formula; symmetry; system; theory; remark; result
Al(CH3)2Cl adsorbed on Mo(321); -; -; r²SCAN+rVV10//rev-vdW-DF2; "the same calculation in rev-vdW-DF2 missed its lab check on binding energies; some starts fell apart, so it may be short-lived"; "harmonic-oscillator adsorption free energy at 10 Pa, 200 °C -1.71 eV; harmonic-oscillator adsorption free energy at 10 Pa, 300 °C -1.41 eV; harmonic-oscillator adsorption free energy at 10 Pa, 400 °C -1.12 eV"
CH3C(C)CCH2(a) → CH3CC(a) + CH2C(a) on the (110) face of CsCl-prototype RuSi terminated by both Ru and Si; -; -; r²SCAN+rVV10//rev-vdW-DF2; not checked against measurements; reaction energy at infinite separation of the adsorbed species 0.47 eV
reduced-density amorphous InGaZnO4 (ρ = 5.53 g cm⁻³); -; "In atom (neighbours O at 2.01, 2.16, 2.17, 2.22 and 2.29 Å; nearest metal In at 3.25 Å; 4.72 Å from the defect) at an O vacancy holding one H (charge 0; as H on metal; the missing O was bonded to 2 In and 1 Ga; nearest metals Ga at 1.7 Å, In at 2.6 Å, Ga at 2.9 Å, Zn at 3.2 Å and Ga at 3.5 Å)"; r2SCAN; "not checked against measurements; a learned potential made the glass; it may ionize in a larger cell; this method's Ga and In couplings were 30 to 70% too small in two measured radicals; the isotropic part lacks core polarization; this form is never the stable one in HSE06"; "Fermi contact term for ¹¹⁵In 170 MHz; ¹¹⁵In A-tensor principal value (smallest by absolute value) 167 MHz; ¹¹⁵In hyperfine interaction along the principal axis of second-strongest coupling 168 MHz; A_max(¹¹⁵In) (hyperfine principal value of largest magnitude) 175 MHz"
HfO2-on-SiO2 dielectric stack on the (001) surface of silicon; -; "Si atom (bonded to 3 O at 1.63 to 1.65 Å and 1 Si at 2.41 Å; 1.3 Å from the defect's centre; 2.7 Å into the amorphous SiO2 from the Si/SiO2 interface at the channel's upper face) at an O vacancy (charge 0; 2.7 Å into the amorphous SiO2 from the SiO2/HfO2 interface nearest the channel's upper face) in a stack"; HSE06; one small model of the interface; ground-state intrinsic atomic orbital charge q_IAO of Si 1.39 e
N-doped Si3Ge (P-4m2, 1.5×10²¹ cm⁻³, 12.5% of Ge sites substituted); -; ordered alloy, periodic array of neutral dopants, at the undoped r2SCAN lattice, site symmetry m, no spin-orbit coupling; HSE06 on r²SCAN geometries; "not checked against measurements; another form is close in energy, and other methods may prefer it; the conduction band edge is ill-defined"; "shift on doping of the fourth-lowest level into which the conduction band edge splits (majority spin) 0.790 eV; spectral weight of the fourth-lowest level into which the conduction band edge splits (majority spin) 19 %"
α-Al2O3; -; sodium on the aluminum site, charge state -2; HSE06; -; "on-site spring constant k_min of sodium in the most compliant direction 9.2 eV/Å²; middle eigenvalue of the on-site force-constant matrix of Na 15.1 eV/Å²; maximum principal value of the onsite force-constant tensor Φii of the sodium atom 15.1 eV/Å²"
Si; Fd-3m; ordered alloy with C on 1 of 8 Si sites, neutral Si7C cell of symmetry P-43m, in tension along [111], other stresses relaxed; HSE06 on r²SCAN geometries; "not checked against measurements; earlier instabilities weren't tested"; ideal tensile strength estimated at the r2SCAN peak strain 20.4 GPa
gas-phase dissociation CaMe2 → CaMe + CH3; -; -; B2GP-PLYP-D3(BJ)//ωB97X-D3(BJ); not checked against measurements; ΔE_diss(0 K) 2.01 eV
Ge-doped tetragonal ZrO2 (P42/nmc) with 6.25% of the cation sites substituted; -; in-plane cell vectors of the polar phase's (111) plane scaled by -1% biaxial strain, own orientation of lowest energy, one special quasi-random Zr30Ge2O64 cell; LDA; the same calculation in r2SCAN+rVV10 missed its lab check; ΔE relative to the polar Pca2_1 film -37.7 meV per formula unit
second transition state in the aqueous oxidation of the Si-Ge bond of SiH2(OH)-Ge(GeH3)3 (a cluster model of SiGe) by HO2⁻; -; "3 further explicit waters, etchant at 1 mol/L, multistep oxidation; at this point: Ge-O forms, Si-Ge breaks, O-O breaks and H transfer"; B3LYP-D4/C-PCM; -; "Si–Ge(leaving group) distance 2.636 Å; magnitude of the imaginary vibrational frequency 387 1/cm"
Pd2Si; P-62m; Pd vacancy; PBEsol; "the same calculation in r2SCAN missed its lab check on diffusion in compounds; the crystal distorts easily, so it may depend on the cell"; effective E_f of the defect in stoichiometric material at 300 °C 1.11 eV
clean Cu(111); -; full inhibitor layer of diethyl sulfide (bound by Et2S → C4H9S* + ½ H2), surface cell area 1.48 nm², 2.7 molecules nm⁻²; RPBE//r²SCAN+rVV10; "r2SCAN+rVV10 missed its lab check on layers' densities and losses; the full layer is unfavourable at 200 °C and 100 Pa"; "reaction energy per molecule, averaged over the layer 1.37 eV; reaction energy for reinstating the most weakly bound molecule in the layer 1.69 eV"
the reactant complex of the gas-phase reaction Al(CH3CH(CH3)O)(CH3)2 + Si(OH)(CH3)(OSiH3)2 → Al(OSi(CH3)(OSiH3)2)(CH3)2 + CH3CH(CH3)OH; -; "singlet; second reactant: a molecular model of a silanol beside a methyl; surface modeled: a low-k organosilicate"; ωB97X-D3(BJ); -; "entropy change from the isolated reactants at 298 K and 1 bar -245.9 J/(mol K); additional inter-reactant Al–O bond distance 1.99 Å; Mayer bond order of the extra aluminum–oxygen bond connecting the two reactant fragments 0.44; total Hirshfeld charge of the reactant 1 fragment -0.11 e"
cubic Ir; Fm-3m; under (110)[001] shear, all other stress components relaxed; r2SCAN; past the first instability in r2SCAN; "length of the most stretched Ir–Ir bond at 14% shear strain 2.877 Å; length of the most stretched Ir–Ir bond at 17.5% shear strain 2.926 Å; length of the most stretched Ir–Ir bond at 21% shear strain 2.980 Å; length of the most stretched Ir–Ir bond at 24.5% shear strain 3.036 Å; length of the most stretched Ir–Ir bond at 26.2% shear strain 3.066 Å; length of the most stretched Ir–Ir bond at 28% shear strain 3.100 Å"
CH3CCHC(ads) on Al-terminated CuAl2(001), θ phase; -; -; optB88-vdW//rev-vdW-DF2; "the same calculation in rev-vdW-DF2 missed its lab check; the surface itself rearranges"; formation energy w.r.t. CH4(g) + H2(g) 4.01 eV
aqueous Si–O hydrolysis (cluster: Si(OSiH3)(OH)F-OSiH3, model for: SiO2, reagent: H2O, assisting species: H3PO4); -; explicit solvation by 3 further H2O, 1 mol dm⁻³ etchant, by an associative mechanism; ωB97M-V/C-PCM//B3LYP-D4; this method missed its lab check; "free energy of the pre-reaction complex with respect to the isolated reactants at 25 °C 23.7 kJ/mol; Gibbs energy of activation Δ‡G for TS1 measured from the isolated reactants (formation of the Si-O bond, 25 °C) 70.5 kJ/mol; Gibbs free energy at 25 °C of adduct intermediate Int1 referenced to the infinitely separated reactants 42.6 kJ/mol; G_rel of the 2nd TS (H transfer, 25 °C, reference: reactants at infinite separation) 65.7 kJ/mol; Gibbs energy ΔG of the 2nd intermediate (addition complex) relative to the infinitely separated reactants at 25 °C 55.4 kJ/mol; ΔG(INT3, adduct) vs. separated reactants at 25 °C 66.0 kJ/mol"
the gas-phase dissociative electron attachment e⁻ + ZrCl3(OiPr) → ZrCl2(OiPr)⁻ + Cl; -; -; r²SCAN-D4//ωB97X-D3(BJ); not checked against measurements; minimum energy thermochemically required for the reaction at 0 K 4.31 eV
amorphous indium gallium zinc oxide with an atomic ratio of In:Ga:Zn = 5:1:3; -; O atom (bonded to 3 In and 1 Zn at 1.96 to 2.28 Å), no defects, quench #1; r²SCAN with semicore states; "such values missed their lab check; a learned potential made the glass"; ¹⁷O NMR quadrupolar coupling parameter C_Q -2.10 MHz
4H-SiC; -; magnesium on the silicon site, 4H polytype, charge +1, spin 3/2, on the quasi-cubic site of Si, about C3v symmetry, nucleus: C with 4 Si at 1.88 to 1.90 Å, 2.93 Å from the atom with the most spin, mean of 3 alike; HSE06; -; "¹³C Fermi contact term a 3.95 MHz; dipolar part of the ¹³C hyperfine interaction, (A∥ − A_iso)/2 1.94 MHz; net unpaired spin inside the atomic Voronoi polyhedron 0.051 electrons; local s-channel spin population (PAW-sphere projection) 0.003 electrons; PAW-sphere p spin population of the atom 0.031 electrons"
In0.5Ga0.5P/GaAs(001) with the In0.5Ga0.5P coherently strained to the substrate; -; mean line of the regular P atoms inside the In0.5Ga0.5P in a stack; HSE06 ΔSCF; "one small model of the interface; the alloy is an ordered stand-in"; binding energy Eb of phosphorus 2p3/2 electrons from the top of the GaAs valence band, anchored to one experimental line 128.15 eV
tetragonal HfSiO4; I4_1/amd; manganese on the hafnium site, lowest-energy configuration for each charge state; DD-r²SCAN; not checked against measurements; "charge-state -1 relaxation volume, Fermi level pinned to the valence band edge -3.7 Å^3; Ω_rel for q = -1 with EF at the conduction-band minimum -7.6 Å^3"
(0001) slab of AlN in the wurtzite structure between the SrO faces of shorted SrMoO3(001) electrodes; -; 8 cation planes thick, cubic perovskite SrMoO3 strained to fit the film, single domain, planes counted from the interface that the polarization points away from; r²SCAN+rVV10; "not checked against measurements; an electrode reconstructed; an interface reacted"; "DOS at the Fermi level in cation layer 7 0.015 per eV per cation; DOS at the Fermi level in cation layer 8 0.14 per eV per cation"
hydroxylated (-111) surface of monoclinic ZrO2 with 4.5 bridging OH groups per nm²; -; "surface O atom (bonded to 3 Zr, and to B of the adsorbate; 0.8 Å below the adsorbate-free surface's top heavy atom) beside reacted B2H6 (rearranged), surface coverage 0.75 nm⁻²"; PBEsol ΔSCF on r²SCAN+rVV10 geometries; "its lab check passed, but had no case like this; other products may be lower"; "O 1s binding energy (referenced to the vacuum level of the adsorbate-free surface, calibrated to one measured line) 536.07 eV; O 1s CLS relative to the substrate component 1.24 eV"
β-Ga2O3; C2/m; Cr on Ga's site, on the 4i site with 6 O neighbours at a mean 2.00 Å; r²SCAN with HSE06 band edges; "a further charge may be stable; this method missed its lab check"; lowest stable net charge 0.00 e